r²SCAN+U+rVV10 predicts that VMnO4 [Imma] (remark: without scattering by spins) has a lattice thermal conductivity along a at 300 K by the Boltzmann equation in r2SCAN+U of 20.63 W/(m K), a lattice thermal conductivity along b at 300 K by the Boltzmann equation in r2SCAN+U of 16.65 W/(m K), a lattice thermal conductivity along c at 300 K by the Boltzmann equation in r2SCAN+U of 5.57 W/(m K), a mean lattice thermal conductivity with one isotope of each element at 300 K by the Boltzmann equation in r2SCAN+U of 14.30 W/(m K) and a lattice thermal conductivity in its best direction at 300 K by the Boltzmann equation in r2SCAN+U of 20.63 W/(m K).

r2SCAN gives Mg2GeSiAs4 [I-4] a lattice thermal conductivity in its best direction at 300 K by the Boltzmann equation in r2SCAN of 17.92 W/(m K).

r2SCAN gives AlTi4 [P21/m] a net moment of 0.00 μB per atom.

r2SCAN predicts that the Ta3Zr5Ba3LiO21(110) surface [Cmc21] has an ionization potential of 6.70 eV.

r2SCAN predicts that the AlFe2VB4(112) surface [Pmmm] has a surface energy of 2.45 J/m².

revTPSS predicts that FeMoTa6 [I4/mmm] has a theoretical band gap of 0.00 eV.

r2SCAN gives Zn3Ni4Si [P4/mmm] a phonon-limited resistivity at 300 K along the best direction in r2SCAN, with any correction for spin-orbit coupling of 7.09 μΩ cm.

r²SCAN+rVV10 predicts that the orthorhombic zinc monoarsenide(001) surface has a surface energy of 0.71 J/m².

r2SCAN gives Tm2Cu2Hg [P4/mbm] a bulk modulus of 86 GPa.

r²SCAN+rVV10, from the Fermi surface gives Sc3Sb2Se [Immm] a mean plasma frequency of 3.65 eV.

a fit to the RPA's screening (on r²SCAN's bands) gives Nb6Sr3O11 [P-3m1] an inverse range of the screening of 1.39 Å⁻¹.

r2SCAN gives the Sn4Ni3(001) surface [C2/m] (spin polarization neglected) a surface energy of 0.98 J/m².

HSE06 predicts that SnSc2Te4 [Pnma] has a theoretical band gap of 1.11 eV.

r²SCAN+U predicts that manganese metasilicate clinopyroxene has a shear modulus of 48 GPa and a Young's modulus of 121 GPa.

r2SCAN gives BaCa2RhO5 [Immm] a largest atomic moment of 0.41 μB, a magnetisation of 0.00 T and a lead of parallel spins over the best other order of -8 meV per magnetic atom.

r2SCAN predicts that the BiCa2O4(221) surface [Pbam] (remark: perhaps lowered by a distortion) has a surface energy of 0.66 J/m².